Computed values

- amorphous SiO2 with 4.1 OH per nm², etch step (*O)SiF3 + MeOH(g) → *OH + SiF3(OCH3)(g) (MeOH breaking the last Si-O back bond; once the site has reacted with 2 HF), at the Si that starts bonded to F at 1.56, F at 1.57, F at 1.57 and O at 1.60 Å, whose 1.60 Å bond breaks, 1.45 nm² cell: HSE06-D3(BJ)//r²SCAN+rVV10 with a CCSD(T) cluster correction (remark: r2SCAN+rVV10 missed its lab check on barriers; one patch of a glass that a learned potential made; one site of one small amorphous model; the surface is metastable, as it has a lower form) activation barrier (from the adsorbed state) 1.35 eV, transition-state energy (relative to the separated reactants) 0.69 eV, reverse barrier (from the adsorbed products) 1.01 eV